{"compound": "KNaH2", "space_group": "Fd-3m", "method": "r²SCAN+rVV10", "atomic volume [A^3/atom]": 17.7}
{"compound": "CaCo2B2", "space_group": "I4/mmm", "method": "r2SCAN", "width of the spectral range with hyperbolic behavior [eV]": 0.00, "CIELAB chroma": 15, "L*": 69, "color coordinate a*": 1, "b* (yellowness/blueness)": 15, "smallest principal value of ħω_p [eV]": 1.70}
{"compound": "NaSbS2", "space_group": "R-3m", "method": "PBEsol, of the electrons alone, at long wavelengths", "refractive index (RI)": 3.128, "Δn": 1.036}
{"compound": "Bi₂ZnBa", "space_group": "I4/mmm", "method": "r²SCAN+rVV10", "total magnetic moment per atom [Bohr magnetons per atom]": 0.00}